Ag diffusion along the Σ17 (410)[001] symmetric tilt grain boundary in fcc Cu
functional: PBEsol
remark: the same calculation in r2SCAN missed its lab check
energy barrier for migration along [001] of the pair formed by Ag on a Cu site and a Cu vacancy: 1.18 eV
energy barrier for migration along [14̄0] of the pair formed by Ag on a Cu site and a Cu vacancy: 1.71 eV